At the r²SCAN level, K3Tl3CdF8 (potassium thallium cadmium fluoride) (space group R-3m) shows a distance to the convex hull of 32 meV atom⁻¹, a cohesion energy of 3.53 eV per atom, a mass density of 5.29 g/cm³ and a formation energy with SOC of -2.366 eV per atom.